DFT results

| compound | space group | case | theory | remark | result |
|---|---|---|---|---|---|
| Si/Ti-terminated (131) surface of C54-type TiSi$_{2}$ with an adsorbed NH$_{2}$ layer (lattice constants a < b < c) | - | 1.11 nm² cell | rev-vdW-DF2 | at best metastable in rev-vdW-DF2; lies above a mixture of thinner and denser layers in rev-vdW-DF2 | work function Φ at 13.6 nm⁻² 2.83 eV; mean atoms-in-molecules (Bader) net charge per adsorbate at 13.6 per square nanometre -0.71 e |
| strontium palladium germanide (SrPd$_{2}$Ge$_{2}$) | No. 139 | r2SCAN structure | LAK + Boltzmann transport with a constant mean free path | the same calculation in r2SCAN missed its lab check | ordinary Hall coefficient for B ∥ a and ω$_{cτ}$ ≪ 1 at 295 K (R$_{H}$ < 0 for electrons) 0.221 ×10⁻¹⁰ m³/C; weak-field ordinary Hall constant at 295 K for a c-axis field (positive if hole-like) 0.806 ×10⁻¹⁰ m³/C; directionally averaged low-field Hall coefficient R$_{0}$ at T = 295 K 0.416 ×10⁻¹⁰ m³/C |
| HCO adsorbed on the Al/Co-terminated CoAl(110) surface | - | - | rev-vdW-DF2 | this method missed its lab check | formation energy (gas-phase references: CH$_{4}$, H$_{2}$O, H$_{2}$) 0.85 eV |
| bare Ir(111) | - | C atom (bonded to H and 2 C, and to Ir of the surface; one of 5 alike) of intact adsorbed aniline, coverage 0.98 per nm² | PBEsol ΔSCF on r2SCAN+rVV10 geometries | not checked against measurements | C 1s core-electron binding energy shift (ΔCEBE) relative to C attached to H and 2 C in an isolated aniline molecule (adjacent heavy atoms at 1.39 and 1.39 Å), after adding the adsorbate-free slab's work function 0.01 eV |
| wurtzite ZnO | - | defect pair of a Zn-site vacancy and a H interstitial defect ($\mathrm{V_{Zn}}$–$\mathrm{H_{i}}$), charge +1, spin 1, about Cs symmetry, nucleus: O with 3 Zn at 2.01 to 2.02 Å, with the most spin, mean of 2 alike | HSE06 | - | ¹⁷O isotropic hyperfine coupling constant -25.9 MHz; uniaxial hyperfine constant b of the oxygen-17 nucleus (A∥ = a + 2b) -61.7 MHz; C$_{Q}$(¹⁷O) -13.2 MHz; EFG asymmetry parameter η 0.00; Voronoi atomic spin population ρ 0.842 electrons; spin-up minus spin-down s occupation in the atom's PAW sphere 0.013 electrons |
| gaseous MgF2⁻ | - | doublet, anion of: magnesium difluoride | ωB97X-D3(BJ) | - | Hirshfeld charge of the magnesium atom 0.01 e; Hirshfeld charge per F atom -0.51 e; Hirshfeld atomic spin population of magnesium 0.94; spin population (Hirshfeld) of each fluorine atom 0.03 |
| S on Se's site in free-standing monolayer InSe | - | - | r2SCAN+rVV10 | a lower bound, as the guest's own compounds aren't counted; not checked against measurements | zero-charge defect formation energy, indium-rich growth conditions, α phase of sulfur as reference -1.27 eV; zero-charge defect formation energy, selenium-rich growth conditions, α phase of sulfur as reference -0.07 eV |
| the reaction Mo(Cp)* → Mo* + (Cp)* on Si-terminated tetragonal MoSi2(112) | - | - | r2SCAN+rVV10//rev-vdW-DF2 | this method puts whole depositions too far uphill; the surface itself rearranges | reaction energy relative to isolated adsorbed species, without coadsorbate interactions 2.46 eV |
| wurtzite AlN | P63mc | P on Al's site, charge -1, spin 1/2, about Cs symmetry, nucleus: Al with 4 N at 1.87 to 1.90 Å, 5.81 Å from the atom with the most spin, mean of 2 alike | DD-PBE0 on HSE06 geometries | this charge is never the stable one; rough, as it's sensitive to the k-mesh; the isotropic part lacks core polarization | isotropic ²⁷Al HFCC 6.66 MHz; ²⁷Al anisotropic hyperfine constant b (A∥ = a + 2b) 0.22 MHz |
| gaseous InCl2(dmp) | - | name: dichloro(3-dimethylaminopropyl)indium | ωB97M-V//ωB97X-D3(BJ) | - | C 2p character of the orbital vacated on vertical ionization 50 %; Cl 3p character of the orbital vacated on vertical ionization 20 %; N 2p character of the orbital vacated on vertical ionization 9 %; H 1s character of the orbital vacated on vertical ionization 8 %; In 5p character of the orbital vacated on vertical ionization 4 %; RMS radius of the vertically ionized orbital 2.2 Å |
| SiOCH model surface of methylated a-SiO$_{2}$ (2.8 Si-CH$_{3}$/nm², 1.4 OH/nm²) | - | pentakis(dimethylamido)tantalum adsorbed on a full inhibitor layer of bis(dimethylamino)dimethylsilane (bound by SiMe2(NMe2)2 + H* → SiC4H12N* + C2H7N; 0.7 per nm²), 1.45 nm² cell | r2SCAN+rVV10 | one patch of a glass that a learned potential made; the slab may have a lower form | minimum interatomic distance between C of the adsorbed molecule and H of the substrate surface 2.70 Å; height of the precursor's Ta relative to the undisturbed layer's topmost non-H atom 1.2 Å; net QTAIM (Bader) charge of the adsorbed species 0.01 e |
| the gas-phase dissociative ionization e⁻ + CrOCl4 → CrCl4 + O⁺ + 2 e⁻ | - | - | B2GP-PLYP-D3(BJ)//ωB97X-D3(BJ) | not checked against measurements | minimum energy thermochemically required for the reaction at 0 K 15.96 eV |